First-principles data

We ran r²SCAN on NaAgN2O4 [Fdd2, No. 43] and found that its C11 is 21.9 GPa, its C12 is 22.2 GPa, its C13 is 15.0 GPa, its C22 is 52.5 GPa, its C23 is 20.4 GPa and its C33 is 92.9 GPa. We ran r²SCAN+rVV10 and r²SCAN on BiTeCl [P63mc] and found that its C11 is 54.5 GPa, its C12 is 19.2 GPa, its C13 is 14.2 GPa, its C33 is 24.9 GPa and its C44 is 10.3 GPa. We ran r²SCAN+U and HSE06 on Na3CoCO7P [P21, No. 4] and found that its C44 is 3.0 GPa, its C55 is 40.9 GPa, its C66 is 28.7 GPa, its C15 is 7.2 GPa, its C25 is 4.0 GPa and its C35 is -0.3 GPa. We ran r²SCAN+U and HSE06 on CoFeAlO4 [P4122] and found that its C11 is 333 GPa, its C12 is 100 GPa, its C13 is 160 GPa, its C33 is 264 GPa, its C44 is 116 GPa and its C66 is 54.0 GPa. We ran r²SCAN on AlN [R3m, No. 160] and found that its C11 is 406 GPa, its C12 is 144 GPa, its C13 is 88.3 GPa, its C33 is 444 GPa, its C44 is 117 GPa and its C14 is 11.9 GPa. We ran r²SCAN+rVV10 and r²SCAN on CdBeTe2 [Cm] and found that its C11 is 90.8 GPa, its C12 is 24.9 GPa, its C13 is 35.2 GPa, its C22 is 81.7 GPa, its C23 is 37.4 GPa and its C33 is 87.8 GPa. When chalcopyrite AlCuSe2 [I-42d, No. 122] is calculated with r²SCAN, the C11 is 97.9 GPa, the C12 is 57.2 GPa, the C13 is 60.0 GPa, the C33 is 100 GPa, the C44 is 43.3 GPa and the C66 is 42.4 GPa. We ran r²SCAN+U and HSE06 on VS3O9 [Cc, No. 9] and found that its C11 is 57.8 GPa, its C12 is 39.9 GPa, its C13 is 21.2 GPa, its C22 is 72.0 GPa, its C23 is 40.7 GPa and its C33 is 31.4 GPa. We ran r²SCAN on NbTiLaO6 [C2, No. 5] and found that its C11 is 182 GPa, its C12 is 73.9 GPa, its C13 is 99.9 GPa, its C22 is 222 GPa, its C23 is 128 GPa and its C33 is 230 GPa. When Lu4Ba3O9 [R3, No. 146] is calculated with r²SCAN, the C11 is 213 GPa, the C12 is 91.1 GPa, the C13 is 60.3 GPa, the C33 is 234 GPa, the C44 is 44.5 GPa and the C14 is -2.8 GPa. When AlBiSr2S5 [Cmc21, No. 36] is calculated with r²SCAN, the C44 is 21.3 GPa, the C55 is 36.9 GPa and the C66 is 29.6 GPa. When IrRuInBa3O9 [P63mc, No. 186] is calculated with r²SCAN and HSE06, the C11 is 217 GPa, the C12 is 82.5 GPa, the C13 is 81.7 GPa, the C33 is 236 GPa and the C44 is 15.7 GPa. We ran r²SCAN and HSE06 on Bi13O20 [I23, No. 197] and found that its C11 is 123 GPa, its C12 is 25.2 GPa and its C44 is 25.5 GPa. When ordered Hg0.5Zn0.5S [Pmc21, No. 26] is calculated with r²SCAN, the C11 is 94.8 GPa, the C12 is 53.1 GPa, the C13 is 43.7 GPa, the C22 is 100 GPa, the C23 is 48.4 GPa and the C33 is 122 GPa. When HfCrAgS4 [Cm, No. 8] is calculated with r²SCAN and PBEsol+U, the C44 is 40.7 GPa, the C55 is 30.3 GPa, the C66 is 9.8 GPa, the C15 is 5.5 GPa, the C25 is 2.7 GPa and the C35 is -17.7 GPa. When La3PSe6 [Cmc21, No. 36] is calculated with r²SCAN+rVV10 and r²SCAN, the C11 is 79.2 GPa, the C12 is 31.2 GPa, the C13 is 25.3 GPa, the C22 is 71.7 GPa, the C23 is 23.7 GPa and the C33 is 63.8 GPa. When ordered Cd0.5Zn0.5Te [I-42d, No. 122] is calculated with r²SCAN+rVV10 and r²SCAN, the C11 is 63.4 GPa, the C12 is 39.9 GPa, the C13 is 39.7 GPa, the C33 is 60.9 GPa, the C44 is 25.6 GPa and the C66 is 25.5 GPa. When ZnK2P4O12 [Cc, No. 9] is calculated with r²SCAN, the C46 is 2.3 GPa. We ran r²SCAN on GaSc3O6 [Cmc21, No. 36] and found that its C44 is 64.7 GPa, its C55 is 62.4 GPa and its C66 is 32.6 GPa. We ran r²SCAN+U and PBEsol+U on lacunar spinel GeV4S8 and found that its C44 is 45.5 GPa, its C55 is 44.8 GPa, its C66 is 51.2 GPa, its C15 is -1.2 GPa, its C25 is 0.9 GPa and its C35 is -1.2 GPa. We ran r²SCAN on TaCu3Te2S2 [Cmm2, No. 35] and found that its C44 is 20.8 GPa, its C55 is 19.2 GPa and its C66 is 29.1 GPa. We ran r²SCAN on SrMgNiH4 [P213] and found that its C11 is 90.7 GPa, its C12 is 33.1 GPa and its C44 is 35.8 GPa. We ran r²SCAN on In3P2O8 [I-43d, No. 220] and found that its C11 is 135 GPa, its C12 is 54.9 GPa and its C44 is 19.3 GPa. When TlH2PO3 [Pna21, No. 33] is calculated with r²SCAN, the C11 is 25.4 GPa, the C12 is 7.8 GPa, the C13 is 8.9 GPa, the C22 is 23.9 GPa, the C23 is 9.1 GPa and the C33 is 16.0 GPa. When ordered Ga0.125Al0.875N [Cm, No. 8] is calculated with r²SCAN, the C11 is 392 GPa, the C12 is 104 GPa, the C13 is 104 GPa, the C22 is 402 GPa, the C23 is 138 GPa and the C33 is 402 GPa. We ran r²SCAN on LaIn(AsO4)2 [I-4] and found that its C16 is 17.0 GPa. We ran r²SCAN+rVV10 and r²SCAN on TeS [P212121, No. 19] and found that its C44 is 7.6 GPa, its C55 is 7.3 GPa and its C66 is 3.2 GPa. When Sr2ZnSnO5 [Cmc21] is calculated with r²SCAN, the C11 is 215 GPa, the C12 is 25.6 GPa, the C13 is 16.2 GPa, the C22 is 102 GPa, the C23 is 52.4 GPa and the C33 is 67.0 GPa. We ran r²SCAN on Ca4TbO(BO3)3 [Cm] and found that its C44 is 28.4 GPa, its C55 is 46.5 GPa, its C66 is 54.5 GPa, its C15 is 4.5 GPa, its C25 is 0.4 GPa and its C35 is 4.6 GPa. When VAlSr2O5 [Ima2, No. 46] is calculated with r²SCAN+U and HSE06, the C11 is 186 GPa, the C12 is 100 GPa, the C13 is 81.0 GPa, the C22 is 246 GPa, the C23 is 85.0 GPa and the C33 is 261 GPa. We ran r²SCAN and HSE06 on EuAl3(BO3)4 [C2] and found that its C11 is 293 GPa, its C12 is 187 GPa, its C13 is 136 GPa, its C22 is 388 GPa, its C23 is 128 GPa and its C33 is 288 GPa. We ran r²SCAN+rVV10 and r²SCAN on CdMg2TeSe2 [Cmc21, No. 36] and found that its C11 is 68.4 GPa, its C12 is 39.7 GPa, its C13 is 33.7 GPa, its C22 is 67.6 GPa, its C23 is 33.3 GPa and its C33 is 77.3 GPa.